Computed values

ZnLi3Ir8Ge4 in I4/mmm; GAM; formation energy from the elements -0.30 eV atom⁻¹
Sn2Ge3Se2Te3 in C2/m; PET-OMAD-S (machine-learned potential); formation energy from the elements -0.21 eV atom⁻¹
Au7Si2 in P-3m1; WC (remark: doubtful: it includes the strain energy of another functional's geometry); formation energy from the elements 0.10 eV atom⁻¹
Sc5SnTe4 in I4/m; TPSS (remark: doubtful: it includes the strain energy of another functional's geometry); formation energy from the elements -1.10 eV atom⁻¹
Ga2PdIr2MnTi2 in P-4m2; PBEsol; formation energy from the elements -0.70 eV atom⁻¹
CuMo4GeC2 in P-6m2; HSE06; formation energy from the elements 0.05 eV atom⁻¹
SiBi3O7 in C2221; PBEsol; formation energy from the elements -1.57 eV atom⁻¹
GaFe2Mn in P4/mmm; HSE06 (remark: doubtful); formation energy from the elements -0.07 eV atom⁻¹
Ir3CoGe2 in P-6m2; PBEsol; formation energy from the elements -0.04 eV atom⁻¹
W2TaGe in Ama2; AM05 (remark: doubtful: it includes the strain energy of another functional's geometry); formation energy from the elements -0.07 eV atom⁻¹
Hf2MgN in R3m; r²SCAN; formation energy from the elements -0.97 eV atom⁻¹
Al5C3N in P63mc; PBEsol; formation energy from the elements -0.38 eV atom⁻¹
NbCsRb2O4 in I-42m; SevenNet-0+D3(BJ) (machine-learned potential); formation energy from the elements -2.18 eV atom⁻¹
PtRuNiSi3 in Pm; MACE-MPA-0 (machine-learned potential) (remark: doubtful: it relaxed to a cell whose proportions differ from the given one's by over 8%); formation energy from the elements -0.51 eV atom⁻¹
InZnPTe in R3m; r²SCAN; formation energy from the elements -0.46 eV atom⁻¹
Ga6AlAsSb6 in Imm2; r²SCAN; formation energy from the elements -0.27 eV atom⁻¹
NbWS2Se2 in Pm; HSE06+D3(BJ) (remark: doubtful: it includes the strain energy of another functional's geometry); formation energy from the elements -0.92 eV atom⁻¹
Sn2TaS4Se2 in C2/m; TM (remark: doubtful: it includes the strain energy of another functional's geometry); formation energy from the elements -0.64 eV atom⁻¹
Al2Ru3B2 in Cmmm; LDA (remark: doubtful: it includes the strain energy of another functional's geometry); formation energy from the elements -0.48 eV atom⁻¹
YMg2AsO6 in R3; LDA; formation energy from the elements -2.82 eV atom⁻¹
Sn4Ag4EuSr in P4mm; PBEsol; formation energy from the elements -0.39 eV atom⁻¹
VTaMo2Se8 in Pmm2; r²SCAN (remark: doubtful: it includes the strain energy of another functional's geometry); formation energy from the elements -0.78 eV atom⁻¹
BiZn2Rh3 in P-3m1; PBEsol; formation energy from the elements -0.24 eV atom⁻¹
W2N in P-31m; r²SCAN+rVV10; formation energy from the elements -0.09 eV atom⁻¹ [experiment: W2N (face centred cubic, Fm-3m): formation enthalpy -71 kJ/mol]